When K2FeF5·H2O [C2/c] is calculated with r²SCAN+U, the mass per unit volume is 2.75 g/cm³.
We ran r2SCAN meta-GGA on SrCuF5 [C2/c, #15] and found that its mass per unit volume is 3.83 g/cm³.
We ran r2SCAN meta-GGA on Au6ZnBi [P4/mmm, #123] (remark: elastically unstable) and found that its mass per unit volume is 16.2 g/cm³.
When Zr4ZnInC2 [P-6m2, #187] is calculated with r2SCAN meta-GGA (remark: elastically unstable), the mass per unit volume is 6.66 g/cm³.
When AsPSe3 [Ima2, #46] is calculated with r²SCAN+rVV10, the mass per unit volume is 2.95 g/cm³.
We ran r2SCAN meta-GGA on UCu4Au [F-43m, #216] and found that its mass per unit volume is 12.6 g/cm³.
We ran r2SCAN meta-GGA on KB3N2H12 [Cmcm] and found that its mass per unit volume is 1.03 g/cm³.
When DyAg(C2O4)(SO4)·H2O [C2/m, #12] is calculated with r²SCAN+rVV10, the mass per unit volume is 4.21 g/cm³.